First-principles data

Formula  Symmetry  System  Method  Median energy of the optical transitions [eV]
2H delafossite YCuO$_{2}$  -  -  HSE06+BSE  6.418
Pd$_{2}$PtCd$_{2}$O$_{8}$  C2/m, monoclinic  fixed Pd$_{2}$PtZn$_{2}$O$_{8}$ cell  PBEsol  4.052